DFT results

* Pr2CoPtO6 [P21/c]: r²SCAN+U shear modulus 54.7 GPa, Young's modulus 149 GPa, Poisson ratio 0.36, density 8.41 g/cm³, hydrostatic bulk modulus 175 GPa, universal anisotropy index 0.51
* VFe₄Al₃ [P4/mmm]: r2SCAN shear modulus 111 GPa, Young's modulus 260 GPa, Poisson ratio 0.17, density 6.18 g/cm³, hydrostatic bulk modulus 130 GPa, universal anisotropy index 0.32
* Mg₃Fe₂O₅ [P-1]: r²SCAN+U shear modulus 92.5 GPa, Young's modulus 235 GPa, Poisson ratio 0.27, density 4.54 g/cm³, hydrostatic bulk modulus 170 GPa, universal anisotropy index 0.70 [experiment: Mg0.6Fe0.4O (alloy, magnesiowustite): bulk modulus = 157 GPa (powder, isothermal, static compression)]
* CsLaCdTe₃ [Cmcm]: r²SCAN+rVV10 shear modulus 11.7 GPa, Young's modulus 29.3 GPa, Poisson ratio 0.25, density 5.40 g/cm³, hydrostatic bulk modulus 18.4 GPa, universal anisotropy index 1.8 [experiment: density = 5.404 g/cm³ (orthorhombic, calculated from X-ray cell)]